{"compound": "AlRaSi₄O₃N₅", "space_group": "Cmc2₁", "method": "r²SCAN", "electron occupation of the 2p subshell per nitrogen atom": 4.6, "nitrogen 2p band centre (filled states only, valence band top at zero) [eV]": -3.73}
{"compound": "Ga₂Zn₅La₅", "space_group": "C2/m", "method": "r²SCAN", "electron occupation of the 4s subshell per gallium atom": 1.3, "occupied Ga 4s band center relative to the Fermi level [eV]": -6.13, "electron occupation of the 4p subshell per gallium atom": 2.7, "occupied Ga 4p band center relative to the Fermi level [eV]": -1.73}
{"compound": "AgAs₂", "space_group": "P2₁/c", "method": "r²SCAN", "electron occupation of the 4d subshell per silver atom": 9.8, "silver 4d band centre (filled states only, valence band top at zero) [eV]": -4.41, "electron occupation of the 4s subshell per arsenic atom": 1.7, "arsenic 4s band centre (filled states only, valence band top at zero) [eV]": -11.20, "electron occupation of the 4p subshell per arsenic atom": 3.5, "arsenic 4p band centre (filled states only, valence band top at zero) [eV]": -3.64}
{"compound": "Ca2SbAs2", "space_group": "P4/mbm", "method": "r2SCAN+rVV10", "electron occupation of the 4p subshell per arsenic atom": 4.3, "occupied As 4p band center relative to the Fermi level [eV]": -2.02}
{"compound": "Mn₅(HAsO₄)₂(AsO₄)₂·4H₂O", "space_group": "C2/c", "method": "r2SCAN+U", "electron occupation of the 4p subshell per arsenic atom": 1.2, "arsenic 4p band centre (filled states only, valence band top at zero) [eV]": -5.96, "electron occupation of the 2p subshell per oxygen atom": 5.1, "oxygen 2p band centre (filled states only, valence band top at zero) [eV]": -4.13}
{"compound": "BiSn₂Ba", "space_group": "Cmcm", "method": "r2SCAN+rVV10", "electron occupation of the 6s subshell per bismuth atom": 1.9, "occupied Bi 6s band center relative to the Fermi level [eV]": -10.87, "electron occupation of the 6p subshell per bismuth atom": 3.5, "occupied Bi 6p band center relative to the Fermi level [eV]": -2.61}
{"compound": "In₄Zn₃Ba₂Ge", "space_group": "P4̄m2", "method": "r²SCAN", "electron occupation of the 5p subshell per indium atom": 2.7, "occupied In 5p band center relative to the Fermi level [eV]": -2.47, "electron occupation of the 4s subshell per germanium atom": 1.5, "occupied Ge 4s band center relative to the Fermi level [eV]": -8.29, "electron occupation of the 4p subshell per germanium atom": 3.1, "occupied Ge 4p band center relative to the Fermi level [eV]": -2.94}
{"compound": "HgLa₂O₄", "space_group": "C2/m", "method": "r²SCAN", "electron occupation of the 5d subshell per lanthanum atom": 1.2, "lanthanum 5d band centre (filled states only, valence band top at zero) [eV]": -1.86, "electron occupation of the 4f subshell per lanthanum atom": 0.2, "lanthanum 4f band centre (filled states only, valence band top at zero) [eV]": -0.93, "electron occupation of the 5d subshell per mercury atom": 9.6, "mercury 5d band centre (filled states only, valence band top at zero) [eV]": -6.14}